## a-Si3N4 surface bearing 4.3 NH2 groups and 4.3 NH groups per nm², MoO2Cl2 adsorbed on a full inhibitor layer of benzotriazole (bound by benzotriazole + NH2* → C6H4N3* + NH3; 3.4 per nm²), less one molecule per cell,, surface cell area 1.16 nm², p = 10 Pa
transition-state theory on rev-vdW-DF2//r2SCAN+rVV10 results
remark: not checked against measurements; one patch of a glass that a learned potential made; the slab has a lower form; with estimated vibrations
log₁₀ of the equilibrium fractional surface coverage of the undissociated molecule at 400 °C, reactions excluded: -6.7